formula  symmetry  system  theory  result  measured
BiKNaNbO6  F-43m  -  MACE-MPA-0+D3(BJ) (machine-learned potential)  K0 138 GPa  -
ordered In0.25Ga0.75Se0.5S0.5  Pm  nanosheet, number of layers: 1  HSE06@PBE  ionization potential (IP) 6.44 eV  -
2H-TaS2  P63/mmc  sheet, 2 layers  PBE+D3(BJ)  DOS within ~0.2 eV of EF 0.742 states/eV per atom  -
AsAu6S6Sb  R3  -  HSE06@PBE  calculated Eg 1.72 eV  -
(10-10) zirconium monogermanide surface  P63/mmc  13.2 Å slab  GGA-PBE  surface energy γ 1.14 J/m²  -
(10-10) WZ gallium arsenide surface  -  6.9 Å slab  DFT-LDA  ionization potential (IP) 5.16 eV  GaAs (F-43m): ionisation energy = 5.5 eV (photoemission threshold)
CoNiSi2  -  (010)-oriented film, roughly 12 angstroms thick, using the ordered phase's crystallographic axes, outermost cobalt atoms replaced by iridium  GGA-PBEsol  vacuum work function 4.66 eV  -
CdTe  -  (110) film, about 9 Å thick  GGA-PBEsol  calculated direct band gap 1.438 eV  -